* CuAuCaGe2 in #119: PET-OMAD-S (machine-learned potential) (remark: without LO-TO splitting) highest Γ-point phonon frequency 242 cm⁻¹
* CuNiBa2 in #160: DFT (PBEsol) (remark: without LO-TO splitting) highest Γ-point phonon frequency 175 cm⁻¹
* Cr5V in #65: MACE-MPA-0 (machine-learned potential) (remark: without LO-TO splitting) highest Γ-point phonon frequency 331 cm⁻¹
* Al2CO in #122: SevenNet-l3i5+D3(BJ) (machine-learned potential) (remark: without LO-TO splitting) highest Γ-point phonon frequency 756 cm⁻¹
* Al4Fe5Cr in #123: PET-OMat-S (machine-learned potential) (remark: without LO-TO splitting) highest Γ-point phonon frequency 370 cm⁻¹
* ordered AlP0.4Sb0.6 in #160: DFT (PBEsol) (remark: without LO-TO splitting) highest Γ-point phonon frequency 431 cm⁻¹
* Ga2MgTe4 in #121: DFT (PBEsol) (remark: without LO-TO splitting) highest Γ-point phonon frequency 259 cm⁻¹
* IrKCs2F6 in #225: BLYP (remark: without LO-TO splitting) highest Γ-point phonon frequency 507 cm⁻¹
* Ti6C5 in #12: DFT (PBEsol) (remark: without LO-TO splitting) highest Γ-point phonon frequency 720 cm⁻¹
* CuRhTi6 in #139: DFT (PBEsol) (remark: without LO-TO splitting) highest Γ-point phonon frequency 301 cm⁻¹
* Ir4Co in R-3m: DFT (PBEsol) (remark: without LO-TO splitting) highest Γ-point phonon frequency 275 cm⁻¹
* PdPt2Ti2 in #127: EAM (force field) (remark: without LO-TO splitting) highest Γ-point phonon frequency 284 cm⁻¹
* InK3Br4 in #139: MACE-MPA-0 (machine-learned potential) (remark: without LO-TO splitting) highest Γ-point phonon frequency 108 cm⁻¹
* Au5Pt4 in #139: EAM (force field) (remark: without LO-TO splitting) highest Γ-point phonon frequency 139 cm⁻¹
* La3Mg4 in #139: MACE-MPA-0 (machine-learned potential) (remark: without LO-TO splitting) highest Γ-point phonon frequency 199 cm⁻¹
* ordered In0.2Al0.8Sb in #119: PET-MAD-S 1.6 (machine-learned potential) (remark: without LO-TO splitting) highest Γ-point phonon frequency 327 cm⁻¹
* RhNaRb2Cl6 in #164: DFT (PBEsol) (remark: without LO-TO splitting) highest Γ-point phonon frequency 321 cm⁻¹
* In4PdPt2 in #166: DFT (PBEsol) (remark: without LO-TO splitting) highest Γ-point phonon frequency 174 cm⁻¹
* CuAg2Mg in #139: PET-MAD-S 1.6 (machine-learned potential) (remark: without LO-TO splitting) highest Γ-point phonon frequency 259 cm⁻¹
* Cu2Ag3 in #166: PET-OMat-S (machine-learned potential) (remark: without LO-TO splitting) highest Γ-point phonon frequency 223 cm⁻¹
* AlPS4 in #12: PET-OMat-S+D3(BJ) (machine-learned potential) (remark: without LO-TO splitting) highest Γ-point phonon frequency 593 cm⁻¹
* CuAu8 in #139: MACE-MPA-0 (machine-learned potential) (remark: without LO-TO splitting) highest Γ-point phonon frequency 128 cm⁻¹
* CaZrIr2 in P4/mmm: PET-OMAD-S (machine-learned potential) (remark: without LO-TO splitting) highest Γ-point phonon frequency 260 cm⁻¹
* RuW2Ta3 in #123: PET-OMAD-S (machine-learned potential) (remark: without LO-TO splitting) highest Γ-point phonon frequency 201 cm⁻¹